Computed values

compound, space group, functional, magnetic moment [μB/atom]
YbMn2Ge2, I4/mmm, HISS, 1.55